Calculated properties

compound, symmetry, case, method, mean atomic volume [Å³/atom]
trigonal Hg₂ZnSe₃, "P3m1, No. 156", -, DFT (PBEsol), 26.6
tetragonal Na₂Mg₂SbAs, "P4mm, No. 99", superlattice with 1/1 periodicity, hybrid DFT (HSE06), 25.1